r²SCAN+SOC predicts that a Hf substitutional on Nb in tetragonal NbRu2Ni in P4/mmm, No. 123 (substituted fraction x = 1/8) (remark: doubtful: it includes the strain energy of another functional's geometry) has a ΔE_sub of -0.36 eV.

DFT (LDA) predicts that the rhombohedral AgCrTe2 (11-20) surface in R-3m, No. 166 (film thickness 5.9 Å) has a net magnetic moment μ of 0.75 μB per atom.

r²SCAN+D3(BJ) predicts that a nanosheet of Bi2Sb2STe5 has a CBM depth below vacuum of 4.42 eV.

DFT (PBEsol) gives a neutral Ti-on-Al antisite (site 4 of 6) in orthorhombic Ti3TaPt2Al6 in Imm2, No. 44 (simulation box of 24 atoms) (remark: doubtful: the average over energy may be far from the value at the Fermi level itself, and can even change the other way) a DOS near EF (about ±0.4 eV) of 0.723 states/eV per atom.

DFT (PBEsol) gives a neutral vacant Ga site in tetragonal Fe2NiGa in P4/mmm, No. 123 (simulation box of 32 atoms) a DOS near EF (about ±0.4 eV) of 0.846 states/eV per atom, a spin polarisation near the Fermi level of -46.38 %, a net spin magnetic moment per cell of 40.74 μ_B and a maximum atom-resolved spin moment of 2.478 μ_B.

DFT (PBEsol) predicts that a neutral Cu interstitial defect in monoclinic Ba4Bi2O in P2_1/m, No. 11 (28-atom supercell, referenced to the pure elements) (remark: doubtful) has a formation energy of 1.22 eV.

DFT (PBEsol) gives orthorhombic La3Ni2Ge2 in Immm, No. 71 a DOS near EF (about ±0.2 eV) of 0.917 states/eV per atom, a G_VRH of 20.44 GPa, a Young's modulus (Voigt–Reuss–Hill average) of 56.03 GPa, a ν (Hill average) of 0.371, a polycrystalline P-wave velocity of 3.750 km s⁻¹ and a vt (polycrystal) of 1.699 km s⁻¹.

DFT (r2SCAN) predicts that the orthorhombic ordered Sn0.5Ge0.25Si0.25 (100) surface in Ama2, No. 40 (film thickness: 8.5 Å, termination: H) has a nucleus-to-nucleus film thickness excluding hydrogen atoms of 6.918 Å and a shortest distance between non-H atoms of 2.377 Å.

r²SCAN+SOC predicts that a Mg substitutional on Au in trigonal CuPd6AuSn4 in P-3m1, No. 164 (substituted fraction x = 1/4) has a DOS near EF (about ±0.4 eV) of 0.311 states/eV per atom.

DFT (PBEsol) gives CoCu2Al in R3m a lowest optical phonon frequency at Γ (imaginary shown as negative) of 96.54 cm⁻¹.

DFT (PBEsol) predicts that monoclinic BaAs3 in P2_1/c, No. 14 has a mean atomic volume of 27.7 Å3/atom.

N12 predicts that CrPd2O6 in C2/m has a maximum atom-resolved spin moment of 1.973 μ_B.

DFT (PBEsol) predicts that a Sc substitutional on vanadium in trigonal WVS4 in P-3m1, No. 164 (substituted fraction x = 1/6) (remark: doubtful: it includes the strain energy of another functional's geometry) has a ΔE_sub of -0.11 eV.

hybrid DFT (HSE06) predicts that MnFe2Ni3 in Amm2 has a DOS near EF (about ±0.2 eV) of 0.302 states/eV per atom, a spin polarisation near the Fermi level of -23.67 % and a maximum atom-resolved spin moment of 3.699 μ_B.

MACE-MPA-0 (machine-learned potential) predicts that a neutral Al vacancy in LaYAl2O6 in Imm2 (40-atom cell, from the pure elements) has a formation energy of 11.23 eV.

DFT (PBEsol) gives the hexagonal Sc3RuCo2Sn3 (10-10) surface in P-62m, No. 189 (film thickness 12.8 Å) a work function Φ of 4.05 eV.

DFT (PBEsol) gives a neutral vacant Mg site in tetragonal RbMgBi in P4/nmm, No. 129 (24-atom supercell, referenced to the pure elements) (remark: doubtful) a formation energy of 2.11 eV.

hybrid DFT (HSE06) gives a slab model of the (110) surface of PbSbO2I (slab thickness of about 11 Å, surface indexed in the ordered cell) a theoretical electronic band gap of 3.23 eV.

PET-OMat-S (machine-learned potential) gives trigonal ordered Hf0.75Ti0.25As in P3m1, No. 156 a G_VRH of 66.28 GPa, a Young's modulus (Voigt–Reuss–Hill average) of 168.7 GPa, a single-crystal elastic constant C11 of 178.7 GPa, a single-crystal elastic constant C12 of 78.96 GPa, a single-crystal elastic constant C13 of 101.2 GPa and a single-crystal elastic constant C33 of 198.8 GPa.

hybrid DFT (HSE06) predicts that the tetragonal PdAuSn (110) surface in I4mm, No. 107 (film thickness 15.0 Å) (remark: doubtful: it includes the strain energy of another functional's geometry) has a surface formation energy of 0.48 J/m2.

r²SCAN+SOC predicts that CdSiAs2 in P-4m2 has a DOS near EF (about ±0.4 eV) of 0.111 states/eV per atom.

EV93 gives the hexagonal MgLaCu (10-10) surface in P-62m, No. 189 (film thickness 13.2 Å) a work function Φ of 2.49 eV.

DFT (r2SCAN) gives the cubic K3CrH6 (110) surface in Fm-3m, No. 225 (film thickness 8.9 Å) a surface formation energy of 0.43 J/m2.

hybrid DFT (HSE06) predicts that orthorhombic Sc3Se in Cmcm, No. 63 has a heat of formation of -0.90 eV atom⁻¹.